Task: estimate the vdW-DF3-opt1 result for Ba₂Pd₃As₃ in No. 71.
Answer: theoretical band gap 0.0 eV

Task: estimate the HSEsol result for Sr3Cu2Zn2As4 in P-3m1.
Answer: theoretical band gap 0.5 eV

Task: estimate the r²SCAN result for Ti₃Si₅C₈ in No. 156 (-1% biaxial strain in the (11-20) plane).
Answer: theoretical band gap 1.0 eV

Task: estimate the HSE result for ordered In₀.₅Ga₀.₅Bi in No. 43.
Answer: theoretical band gap 0.0 eV

Q: What does r2SCAN+rVV10 give for Sb2O3 in P21/c?
A: The theoretical band gap is 2.4 eV.
Experiment gives Sb2O3 (senarmontite, Fd-3m) a band gap of 4.2 eV.

Task: estimate the HSE06+D3 result for H₃Se₂ in No. 1 (at 2 GPa).
Answer: theoretical band gap 3.2 eV

Q: What does HSE give for CaEuFe₄Si₄ in No. 65 (-3% biaxial strain in the (010) plane)?
A: The theoretical band gap is 0.0 eV.

Q: What does r2SCANh give for CuHg₂GaTe₄ in No. 82?
A: The theoretical band gap is 0.6 eV.

Q: What does r²SCAN give for La2NiCuGe2 in P-6m2?
A: The theoretical band gap is 0.0 eV.

Q: What does GGA-PBEsol give for Sc₃N in No. 167 (on the lattice of Sc3O)?
A: The theoretical band gap is 0.0 eV.

Q: What does GGA-PBEsol give for Fe₂Pd₁₂ZnHg in No. 139 (spins alternating (101) planes)?
A: The theoretical band gap is 0.0 eV.

Task: estimate the HSE06@PBE result for Sr₂SiCN₄ in No. 12 (-2.4% biaxial strain in the (001) plane).
Answer: theoretical band gap 2.4 eV

Task: estimate the BLYP result for Sc₃Ag₂Cu in No. 164.
Answer: theoretical band gap 0.0 eV

Task: estimate the N12-SX result for RuPd₂NiSi₄ in No. 6.
Answer: theoretical band gap 0.0 eV

Q: What does optB86b-vdW give for Mg2Zn3Se2O3 in P1 (on the lattice of Mg2Zn3S2O3)?
A: The theoretical band gap is 1.3 eV.

Task: estimate the GGA-PBEsol result for SiGe2 in C2221.
Answer: theoretical band gap 0.6 eV